formula, space group, functional, result
Rb₂UTe₃, No. 12, r2SCAN+rVV10 shifted to the HSE06 gap, refractive index at 589 nm normal to the ab plane 2.43; refractive index nb at 589 nm 2.63; refractive index at 589 nm for light polarized along a 2.63
C₁₀H₁₆O₅, No. 1, r2SCAN with spin–orbit coupling, Eg (r2SCAN+SOC) 5.96 eV
TaS₂, No. 166, r2SCAN+rVV10, reflectivity at 450 nm 23 %; reflectivity at 550 nm 43 %; reflectivity at 633 nm 46 %; reflectivity at 650 nm 46 %
PdPtSn, P63/mmc, r²SCAN, "plasma frequency ωp 6.68 eV; vF,rms 8.34 ×10⁵ m/s; resistivity–mean free path product (ρλ) 9.61 ×10⁻¹⁶ Ω m²; lowest free-carrier plasma energy 5.47 eV; ħω_p (max) 7.21 eV; product of bulk resistivity and mean free path (ρ0λ) along the optimal axis 8.66 ×10⁻¹⁶ Ω m²"
La₂GeNbN₅, No. 36, r²SCAN, electron occupation of the 4p subshell per germanium atom 1.2; Ge 4p-band center vs. VBM (occupied states) -3.90 eV; electron occupation of the 4d subshell per niobium atom 2.9; Nb 4d-band center vs. VBM (occupied states) -3.16 eV; electron occupation of the 2p subshell per nitrogen atom 4.0; N 2p-band center vs. VBM (occupied states) -2.18 eV
Ca₆Si₂O, No. 225, HSE, calculated band gap Eg 0.73 eV
K₃Pu₂VS₆, No. 12, r²SCAN, formation energy -1.74 eV/atom
anticotunnite Rb₂S, -, r2SCAN+rVV10 shifted to the HSE06 gap, static refractive index n(0) 1.86; ε∞ 3.46; real refractive index (589 nm) 1.94; Δn (long-wavelength limit) 0.019; birefringence at 589 nm 0.025; Abbe coefficient 15
Pt₂ZnAl₂, No. 164, r²SCAN, density of electronic states at εF 0.29 per eV per atom
Sc₂SeO₆, No. 150, r²SCAN, B/G 2.37; longitudinal elastic wave velocity (vl) 7.86 km s⁻¹; transverse sound velocity 4.09 km s⁻¹; average speed of sound 4.57 km s⁻¹; θD 611 K; minimum lattice contribution to the thermal conductivity 1.8 W/(m·K)
Ba₂ZnB₂S₆, No. 12, r²SCAN, shortest B–S distance 1.80 Å; shortest Zn–S distance 2.46 Å; shortest Ba–S distance 3.20 Å
SrP₂O₆, No. 14, r²SCAN, elastic stiffness constant C46 2.4 GPa